Simulation summary

hexagonal lanthanum(III) oxide in P-3m1, Ni-for-La substitution, charge +1, spin 2, about Cs symmetry, nucleus: O with 5 La at 2.67 to 2.81 Å and 4 O at 2.96 to 3.03 Å, 3.34 Å from the atom with the most spin
functional: r²SCAN on HSE06 geometries
remark: a lower, rearranged state exists
quadrupole coupling eQVzz/h of ¹⁷O: -13.1 MHz
net spin on the atom (in its Voronoi cell): 0.743 electrons

ordered Hf0.5Zr0.5O2 in Pc, Si-for-Hf substitution complexed with a Ga-for-Hf substitution, polar orthorhombic phase, Hf and Zr in alternate (001) planes, charge 0, spin 1/2, about C1 symmetry, nucleus: O with 1 Si at 1.74 Å and 1 Zr at 2.39 Å, with the most spin
functional: r²SCAN on HSE06 geometries
remark: a lower, rearranged state exists
quadrupole coupling eQVzz/h of ¹⁷O: -10.1 MHz
net spin on the atom (in its Voronoi cell): 0.672 electrons